Formula & Space group & Case & Method & Calculated energy band gap [eV] & experimental value \\
\hline
CdH12TeO9 & R3 & pressure: 3 GPa & HSE & 5.88 & - \\
K2NaGeOF5 & I4mm & - & LDA & 3.17 & - \\
CoPdAu2Sn4 & C2/m & - & PBEsol+DMFT & 0.00 & - \\
TiRu3Al5 intermetallic & Imm2 & pressure: 5 GPa & LDA & 0.00 & - \\
VMn2Ge & P4/mmm & - & PBEsol+DMFT & 0.00 & - \\
NbW5Mo intermetallic & Fmm2 & -1% biaxial strain parallel to (010) & HSE03 & 0.00 & - \\
ordered Hg0.5Mg0.5Se & Pmmn & - & vdW-DF3-opt2 & 0.00 & - \\
Pt2NiAg3 intermetallic & C2/m & - & HSE & 0.00 & - \\
lutetium scandium carbide LuSc3C3 & Cc & - & RS-DDH+SOC & 0.74 & - \\
Mg2Zn4Se5Te & Cm & +2% biaxial strain parallel to (100) & M11 & 6.83 & - \\
c-Zr3N4 & - & - & GGA-PBEsol & 0.76 & band gap = 1.6 eV (cubic Th3P4 type, direct; spectroscopy combined with theory, soft X-ray spectroscopy) \\
zinc germanide Zn3Ge & P63/mmc & - & r²SCAN & 0.00 & - \\
silver lithium iridium hydride AgLi2IrH6 & P-3m1 & +1% biaxial strain in (0001), no Poisson relaxation & TASK & 3.31 & - \\
Ba2OTe & P4/nmm & -3% biaxial strain parallel to (001) & LDA & 1.56 & unstrained Ba2OTe (P4/nmm): optical gap = 3.0 eV (approximate value) \\
FeIn3 & P42/mnm & on the lattice of RuIn3 & HSEsol & 0.00 & - \\
Sr2Sn3O8 & C2/m & - & HSE & 4.13 & - \\